First-principles data

1. W2MoTe4S2 (space group P3m1): r2SCAN+rVV10 plasma frequency ωp 0.44 eV, vF,rms 1.80 ×10⁵ m/s, electrical resistivity times electron MFP 535 ×10⁻¹⁶ Ω m², ħω_p,min 0.01 eV, maximum plasma energy ħω_p 0.54 eV, ρ × λ (best axis) 357 ×10⁻¹⁶ Ω m²
2. Hf2ZrRu5B2 (space group P4/mbm): r²SCAN ΔHf -0.70 eV atom⁻¹
3. Y3MgAg (space group Cmcm): r²SCAN average QTAIM charge of Y 1.00 e, average QTAIM charge of Mg -0.61 e, average QTAIM charge of Ag -2.13 e
4. Zr4PtCu (space group I422): r²SCAN calculated electronic band gap 0.00 eV
5. Fr3(NH3)4F3 (space group I-43d): r²SCAN N–H nearest-neighbor distance 1.02 Å, H–F nearest-neighbor distance 1.96 Å, Fr–F nearest-neighbor distance 3.20 Å
6. La4ScMg5 (space group P4/mmm): r²SCAN volume dependence of the magnetic moment, ∂ln m/∂ln V 2.37, bulk modulus 36.3 GPa
7. C24H32N6NiO12 (space group P-1): r2SCAN+rVV10 VB effective density of states at 300 K 2.5e+20 cm^-3, valence-band separation Ev1 − Ev2 within the VBM spin channel 0.09 eV, energy spacing ΔE between the α- and β-spin valence-band tops 0.34 eV
8. GaSb2O6 (space group P42/mnm): r²SCAN worst-axis ρ0λ 30.4 ×10⁻¹⁶ Ω m²
9. MgRhSi (space group P4/nmm): r²SCAN real part ε1 of the complex permittivity for 633 nm light -1.7, Im(ε) at 633 nm 16
10. KAg2BiF8 (space group P-1): r²SCAN valence-band separation Ev1 − Ev2 within the VBM spin channel 0.34 eV
11. DyBi2O4I (space group P4/mmm): r²SCAN average QTAIM charge of Dy 2.25 e, average QTAIM charge of Bi 1.83 e, average QTAIM charge of O -1.32 e, average QTAIM charge of I -0.65 e
12. RbV(HPO3)2 (space group Cmc21): HSE calculated smallest valence-to-conduction band separation at the same k-point 2.95 eV